Computed values

1. barium strontium tungsten oxide (BaSr₂WO₆) in C2/m: HSE06 (remark: doubtful: it includes the strain energy of another functional's geometry) mixing enthalpy with respect to C2/m Ba₃WO₆ and C2/m Sr₃WO₆ 55.82 meV atom⁻¹